With r2SCAN+DMFT at 600 K, we obtain for rhombohedral Ba3Ir2O9 in R-3c (double counting: following, kelvin: 600) a magnetic-ion contribution to the states at the poorer edge of the DMFT gap (0 if there is no gap or a wide band sets it) of 0.00 %.
With r2SCAN+DMFT at 600 K, we obtain for trigonal barium cobalt tantalate in P-3m1 (double counting: following, kelvin: 600) a magnetic-ion contribution to the states at the poorer edge of the DMFT gap (0 if there is no gap or a wide band sets it) of 0.00 %.
With r2SCAN+DMFT at 600 K, we obtain for spinel LiTi2O4 (double counting: following, kelvin: 600) a magnetic-ion contribution to the states at the poorer edge of the DMFT gap (0 if there is no gap or a wide band sets it) of 0.00 %.
Calculations on orthorhombic TiNbB2 in Amm2 (double counting: fixed, kelvin: 600) with r2SCAN+DMFT at 600 K with a fixed double counting yield a magnetic-ion contribution to the states at the poorer edge of the DMFT gap (0 if there is no gap or a wide band sets it) of 0.00 %.
With r2SCAN+DMFT at 600 K, we obtain for orthorhombic manganese orthovanadate (double counting: following, kelvin: 600) a magnetic-ion contribution to the states at the poorer edge of the DMFT gap (0 if there is no gap or a wide band sets it) of 2 %.
Calculations on trigonal MnNbCl6 in P-31c (u: 6.0, double counting: following, bands: pbesol, kelvin: 600) with PBEsol+DMFT at 600 K with U = 6 eV yield a magnetic-ion contribution to the states at the poorer edge of the DMFT gap (0 if there is no gap or a wide band sets it) of 74 %.